At the r²SCAN+rVV10 level, a Si atom (in Cl5Si2; bonded to 3 Cl and Si) of reacted Si2Cl6 (split into Cl5Si2 (on As) and Cl (on Ga)) on bare In₀.₅Ga₀.₅As(110) surface (coverage 0.69 per nm²) (remark: the alloy is an ordered stand-in; other products may be lower) shows a min. Si-Cl bond distance of 2.02 Å, a maximum Si–Cl bond length of 2.09 Å, a Si–Si bond length of 2.37 Å and a height z (z = 0 at the top heavy atom of the adsorbate-free surface) of 3.0 Å.